Calculated properties

[r2SCAN] YMgAl0.762In0.238 in P-62m, random alloy: heat of mixing = 1.3 meV per atom, Ω (regular solution model) = 0.022 eV per shared site, mass per unit volume = 3.70 g/cm^3, volume in excess of the Vegard's law prediction = 0.0 %
[r2SCAN+rVV10] (BixLa1−x)2S3 (x = 0.9375) in Pnma, disordered solid solution: heat of mixing = 3.2 meV per atom, Ω (regular solution model) = 0.136 eV per shared site, mass per unit volume = 6.69 g/cm^3, volume in excess of the Vegard's law prediction = 0.0 %
[r2SCAN+rVV10] (VxMn1−x)2O5 (x = 0.75) in Pmmn, disordered solid solution: heat of mixing = 7.7 meV per atom, Ω (regular solution model) = 0.144 eV per shared site, mass per unit volume = 3.55 g/cm^3, volume in excess of the Vegard's law prediction = -0.2 %
[r2SCAN] In0.75Ga1.25O3 in R-3c, random alloy: heat of mixing = 43.0 meV per atom, Ω (regular solution model) = 0.458 eV per shared site, mass per unit volume = 6.81 g/cm^3, volume in excess of the Vegard's law prediction = 0.4 %
[r2SCAN] Sn0.25Pt0.75O2 in P42/mnm, random alloy (remark: The cell didn't keep the structure that is given, since the atoms of one kind of site moved 0.23 Å together, so its values are those of a distorted form): heat of mixing = -13.0 meV per atom, Ω (regular solution model) = -0.208 eV per shared site, spin magnetisation per atom = 0.00 μB/atom, mass per unit volume = 10.39 g/cm^3, volume in excess of the Vegard's law prediction = -1.0 %
[r2SCAN] Zr1.5Ta0.5Si in I4/mcm, random alloy: heat of mixing = 16.8 meV per atom, Ω (regular solution model) = 0.134 eV per shared site, mass per unit volume = 7.69 g/cm^3, volume in excess of the Vegard's law prediction = -0.6 %
[r2SCAN] Y5.333In0.667WO12 in R-3, random alloy: heat of mixing = 4.5 meV per atom, Ω (regular solution model) = 0.144 eV per shared site, mass per unit volume = 6.04 g/cm^3, volume in excess of the Vegard's law prediction = 0.3 %
[r2SCAN+rVV10] Cd0.104Zn0.896S in P63mc, random alloy: heat of mixing = 6.7 meV per atom, Ω (regular solution model) = 0.144 eV per shared site, mass per unit volume = 4.27 g/cm^3, volume in excess of the Vegard's law prediction = -0.1 %
[r2SCAN+rVV10] PbxSn1−xS (x = 0.945) in Fm-3m, disordered solid solution: heat of mixing = 1.0 meV per atom, Ω (regular solution model) = 0.038 eV per shared site, mass per unit volume = 7.45 g/cm^3, volume in excess of the Vegard's law prediction = 0.1 %
[r2SCAN+rVV10] Mo(Se1−xTex)2 (x = 0.1165) in P63/mmc, disordered solid solution: heat of mixing = 7.0 meV per atom, Ω (regular solution model) = 0.102 eV per shared site, mass per unit volume = 6.88 g/cm^3, volume in excess of the Vegard's law prediction = 0.7 %
[r2SCAN] Al0.75Sc0.25N in P63mc, random alloy: heat of mixing = 96.3 meV per atom, Ω (regular solution model) = 1.027 eV per shared site, mass per unit volume = 3.35 g/cm^3, volume in excess of the Vegard's law prediction = 0.9 %
[r2SCAN] VxNb1−xB2 (x = 0.25) in P6/mmm, disordered solid solution: heat of mixing = 21.7 meV per atom, Ω (regular solution model) = 0.347 eV per shared site, mass per unit volume = 6.46 g/cm^3, volume in excess of the Vegard's law prediction = 0.7 %
[r2SCAN+U] YVxCr1−xO3 (x = 0.5) in Pnma, disordered solid solution: heat of mixing = 2.2 meV per atom, Ω (regular solution model) = 0.044 eV per shared site, spin magnetisation per atom = 0.00 μB/atom, mass per unit volume = 5.64 g/cm^3, volume in excess of the Vegard's law prediction = -0.3 %
[r2SCAN] La3Ir0.25Nb0.75O7 in Cmcm, disordered solid solution: heat of mixing = -0.3 meV per atom, Ω (regular solution model) = -0.016 eV per shared site, spin magnetisation per atom = 0.00 μB/atom, mass per unit volume = 6.53 g/cm^3, volume in excess of the Vegard's law prediction = 0.5 %
[r2SCAN] (GaxAl1−x)2O3 (x = 0.896) in R-3c, disordered solid solution: heat of mixing = 4.1 meV per atom, Ω (regular solution model) = 0.110 eV per shared site, mass per unit volume = 6.23 g/cm^3, volume in excess of the Vegard's law prediction = 0.1 %
[r2SCAN+rVV10] Sr0.75Ca2.25SiO in Pnma, random alloy: heat of mixing = 16.8 meV per atom, Ω (regular solution model) = 0.150 eV per shared site, mass per unit volume = 3.05 g/cm^3, volume in excess of the Vegard's law prediction = 0.3 %
[r2SCAN] InxAl1−xN (x = 0.633) in P63mc, disordered solid solution: heat of mixing = 57.4 meV per atom, Ω (regular solution model) = 0.495 eV per shared site, mass per unit volume = 5.95 g/cm^3, volume in excess of the Vegard's law prediction = -0.4 %
[r2SCAN+U] LaNixFe1−xO3 (x = 0.75) in R-3c, disordered solid solution (remark: One of its two starts of the spins gave no result, and may have been far lower, so its energies are only upper limits): heat of mixing = 1.7 meV per atom, Ω (regular solution model) = 0.046 eV per shared site, spin magnetisation per atom = 0.40 μB/atom, mass per unit volume = 7.03 g/cm^3, volume in excess of the Vegard's law prediction = -0.1 %
[r2SCAN] InVxP1−xO4 (x = 0.75) in Cmcm, disordered solid solution: heat of mixing = 5.4 meV per atom, Ω (regular solution model) = 0.174 eV per shared site, mass per unit volume = 4.71 g/cm^3, volume in excess of the Vegard's law prediction = -0.1 %
[r2SCAN+U] NixSn1−xO (x = 0.875) in Fm-3m, disordered solid solution: heat of mixing = 87.5 meV per atom, Ω (regular solution model) = 1.600 eV per shared site, spin magnetisation per atom = 0.00 μB/atom, mass per unit volume = 6.82 g/cm^3, volume in excess of the Vegard's law prediction = 1.1 %
[r2SCAN] InVxP1−xO4 (x = 0.5) in Cmcm, disordered solid solution: heat of mixing = 7.8 meV per atom, Ω (regular solution model) = 0.188 eV per shared site, mass per unit volume = 4.74 g/cm^3, volume in excess of the Vegard's law prediction = -0.1 %
[r2SCAN] Mg2Ge0.114Si0.886 in Fm-3m, disordered solid solution: heat of mixing = 0.0 meV per atom, Ω (regular solution model) = 0.000 eV per shared site, mass per unit volume = 2.13 g/cm^3, volume in excess of the Vegard's law prediction = 0.0 %
[r2SCAN] Hf2.25Ti0.75Ni20B6 in Fm-3m, disordered solid solution: heat of mixing = 0.7 meV per atom, Ω (regular solution model) = 0.038 eV per shared site, mass per unit volume = 9.52 g/cm^3, volume in excess of the Vegard's law prediction = 0.0 %
[r2SCAN] Pt0.75Pd0.25Ge in Pnma, random alloy: heat of mixing = -8.5 meV per atom, Ω (regular solution model) = -0.090 eV per shared site, mass per unit volume = 12.46 g/cm^3, volume in excess of the Vegard's law prediction = 0.0 %